r²SCAN+rVV10 run on C2/m TaTe2(20-1) on Fm-3m HfC(100) finished: interfacial work of separation = 0.743 J m-2, d_min (film–substrate) = 3.04 Å, contact potential difference Φ(film) − Φ(substrate) = 0.767 eV
r²SCAN+rVV10 run on CrGeTe3(0001) [R-3]/ZrSiO4(100) [I41/amd] finished: interfacial work of separation = 0.351 J m-2, d_min (film–substrate) = 3.19 Å, interfacial dipole shift = -0.0144 eV
r²SCAN+rVV10 run on Ni(001) on In2O3(0001) (corundum structure) finished: interlayer distance at the interface = 1.78 Å
r²SCAN+rVV10 run on P-3m1 ZrS2(0001) on P-3m1 CaZn2As2(0001) finished: interfacial work of separation = 0.432 J m-2, d_min (film–substrate) = 2.70 Å, interfacial dipole shift = 0.943 eV
r²SCAN+rVV10 run on Bi(0001) [R-3m]/AlGaAs2(100) [P-4m2] [zincblende (110)] finished: d_min (film–substrate) = 2.92 Å, interfacial dipole shift = -0.501 eV
r²SCAN+rVV10 run on TaMoN(001) [P4/nmm]/SrTe(100) [Fm-3m] finished: d_min (film–substrate) = 2.93 Å, interfacial dipole shift = 0.0455 eV
r²SCAN+rVV10 run on NdS2(100) [P21/c]/InGaP2(001) [P-4m2] [zincblende (100)] finished: interfacial work of separation = 1.01 J m-2, d_min (film–substrate) = 2.57 Å, interfacial dipole shift = -0.184 eV
r²SCAN+rVV10 run on ErAs(100) [Fm-3m]/AgI(100) [F-43m] (remark: this method failed a lab check: work of separation) finished: interfacial work of separation = 0.599 J m-2
r²SCAN+rVV10 run on P21/m TiS3(001) on R-3c Al2O3(01-12) finished: interfacial work of separation = 0.460 J m-2, d_min (film–substrate) = 2.76 Å, interfacial dipole shift = -0.675 eV
r²SCAN+rVV10 run on Ni(111) [Fm-3m]/Co2AlSi2(0001) [P-3m1] finished: interfacial work of separation = 4.04 J m-2, d_min (film–substrate) = 2.13 Å, contact potential difference Φ(film) − Φ(substrate) = -0.311 eV
r²SCAN+rVV10 run on HfMo2(100) [Fd-3m]/NbAu2(11-20) [P6/mmm], lattice match 2 finished: interfacial work of separation = 4.45 J m-2, d_min (film–substrate) = 2.65 Å, contact potential difference Φ(film) − Φ(substrate) = -1.36 eV
r²SCAN+rVV10 with HSE06 band edges run on Sr3Sn2O7(100) [Cmcm]/ZrO2(001) [P42/nmc] heterostructure finished: valence band lineup (film measured from the substrate) = 0.769 eV, conduction band lineup (film measured from the substrate) = -0.793 eV
r²SCAN run on Ti4Ta2C5 (No. 12) finished: net magnetic moment μ = 0.00 μB/atom
r²SCAN+rVV10 run on Cu2CdSiS4(110) [Pmn21]/SnO2(100) [P42/mnm] finished: interfacial work of separation = 0.438 J m-2, d_min (film–substrate) = 2.12 Å, interfacial dipole shift = -1.02 eV
r²SCAN+rVV10 run on TiN(100) [Fm-3m]/NdSF(001) [P4/nmm] finished: d_min (film–substrate) = 2.94 Å, interfacial dipole shift = -1.66 eV
r²SCAN+rVV10 with HSE06 band edges run on LaLuO3(100) [Pnma]/AlGaAs2(112) [P-4m2] [zincblende (110)] heterostructure finished: valence band lineup (film measured from the substrate) = -2.59 eV, conduction band lineup (film measured from the substrate) = 2.22 eV
r²SCAN+rVV10 with HSE06 band edges run on Cs2PtC2(10-10) [P-3m1]/LiBr(110) [Fm-3m] heterostructure, lattice match 2 finished: valence band lineup (film measured from the substrate) = 5.39 eV, conduction band lineup (film measured from the substrate) = 0.767 eV
r²SCAN+rVV10 with HSE06 band edges run on KDyS2(10-11) [R-3m]/Sb2Te3(0001) [R-3m] heterostructure (remark: 4f levels left out) finished: valence band lineup (film measured from the substrate) = -0.842 eV, conduction band lineup (film measured from the substrate) = 2.11 eV
r²SCAN+rVV10 with HSE06 band edges run on interface between CuAu(101) and SiO2(001) (α-cristobalite structure) finished: Schottky barrier height for electrons = 3.76 eV
r²SCAN+rVV10 run on AlGeTe3 (No. 162) finished: E_form = -0.29 eV/atom
HSE06 with r²SCAN's spin-orbit shift run on PbI2/GeH vdW heterojunction finished: calculated energy gap of the bottom layer = 1.95 eV, calculated energy gap of the top layer = 2.54 eV
r²SCAN+rVV10 with HSE06 band edges run on CdCl2/ZrNI vdW heterojunction finished: conduction band lineup (top layer measured from the bottom layer) = 0.636 eV
r²SCAN+rVV10 with HSE06 band edges run on SiGe(110) [F-43m]/Gd3NbO7(100) [Cmcm] heterostructure (remark: 4f levels left out) finished: valence band lineup (film measured from the substrate) = 3.74 eV, conduction band lineup (film measured from the substrate) = 0.490 eV
r²SCAN with hybrid band edges run on Si0.7Ta0.3O1.84N0.2/4H-SiC (remark: a learned potential made the glass) finished: valence band lineup (semiconductor measured from the insulator) = 1.72 eV
r²SCAN+rVV10 with HSE06 band edges run on ZrOS(110) [P213]/ScAuSn(110) [F-43m] heterostructure finished: valence band lineup (film measured from the substrate) = -2.89 eV, conduction band lineup (film measured from the substrate) = 0.434 eV
r²SCAN+rVV10 run on CsPbF3(110) [Pm-3m]/CdS(11-20) [P63mc] finished: interfacial work of separation = 0.469 J m-2, d_min (film–substrate) = 2.24 Å, interfacial dipole shift = -1.49 eV
r²SCAN+rVV10 with HSE06 band edges run on Ba2ZnSb2(010) [Ibam]/CdSe(11-20) [P63mc] heterostructure finished: valence band lineup (film measured from the substrate) = 0.601 eV, conduction band lineup (film measured from the substrate) = -0.241 eV
r²SCAN run on C49 titanium disilicide (No. 63) finished: E_form = -0.55 eV/atom [measured: TiSi2 (Fddd): formation enthalpy -42.9 kcal/mol (298 K)]
r²SCAN+rVV10 with HSE06 band edges run on Ti2GaC(0001) [P63/mmc] contact to BeO(0001)A [P63mc] (remark: this method failed a lab check: a barrier's change between two metals on one substrate) finished: Schottky barrier height for electrons = 4.41 eV, Schottky barrier height for holes = 5.18 eV
r²SCAN+rVV10 with HSE06 band edges run on ZrS2(0001) [P-3m1]/BiVO4(110) [C2/c] heterostructure finished: valence band lineup (film measured from the substrate) = -0.260 eV, conduction band lineup (film measured from the substrate) = -1.73 eV
r²SCAN+rVV10 with HSE06 band edges run on P4mm BaTiO3(210) on P63mc BeO(10-10) finished: valence band lineup (film measured from the substrate) = 1.46 eV, conduction band lineup (film measured from the substrate) = -4.85 eV
r²SCAN+rVV10 run on Imm2 Cu2SnTe3(101) on P63/mmc Mg(0001) finished: interfacial work of separation = 0.947 J m-2, d_min (film–substrate) = 2.57 Å, contact potential difference Φ(film) − Φ(substrate) = 0.715 eV